* Bi₂Sb₂STe₅ [R3m], +1% uniaxial strain along [11-20]: HSE06+D3 calculated energy band gap 0.74 eV
* Sr₂IrCu [R3m]: PET-OMat-S (machine-learned potential) average volume per atom 31.0 Å³/atom